According to r2SCAN with HSE06 band edges, an O interstitial in Ba3Nb2O18P4 (P-1, triclinic) (remark: further charges may be stable) has a zero phonon line (electron capture at charge +1) of 3.64 eV, a relaxation energy (electron capture at charge +1) of 1.60 eV, a mean phonon energy (electron capture at charge +1) of 81 meV, a classical barrier to nonradiative capture (electron capture at charge +1) of 0.65 eV, an emission peak if radiative (electron capture at charge +1) of 2.04 eV and an emission width at 300 K (electron capture at charge +1) of 0.89 eV.

According to r2SCAN with HSE06 band edges, O-site C in Na2O7P2Pd (C2/c, monoclinic) (8f (0.11, 0.22, 0.01)) has a zero phonon line (electron capture at charge +1) of 2.35 eV, a relaxation energy (electron capture at charge +1) of 1.00 eV, a mean phonon energy (electron capture at charge +1) of 74 meV, a lower bound on the Huang Rhys factor (electron capture at charge +1) of 13.6, a classical barrier to nonradiative capture (electron capture at charge +1) of 0.45 eV and an emission peak if radiative (electron capture at charge +1) of 1.35 eV.

According to r2SCAN with HSE06 band edges, Si on Sb's site in Rb2SbB3O8 (P21/c) (remark: further charges may be stable) has a zero phonon line (electron capture at charge 0) of 3.03 eV, a relaxation energy (electron capture at charge 0) of 1.35 eV, a mean phonon energy (electron capture at charge 0) of 94 meV, a lower bound on the Huang Rhys factor (electron capture at charge 0) of 14.4, a classical barrier to nonradiative capture (electron capture at charge 0) of 0.52 eV and an emission peak if radiative (electron capture at charge 0) of 1.68 eV.

According to r2SCAN with HSE06 band edges, a Sc vacancy defect in O4ScY (Cm, monoclinic) (remark: further charges may be stable) has a zero phonon line (electron capture at charge -2) of 3.24 eV, a relaxation energy (electron capture at charge -2) of 1.20 eV, a mean phonon energy (electron capture at charge -2) of 91 meV, a lower bound on the Huang Rhys factor (electron capture at charge -2) of 13.2, a classical barrier to nonradiative capture (electron capture at charge -2) of 0.86 eV and an emission peak if radiative (electron capture at charge -2) of 2.04 eV.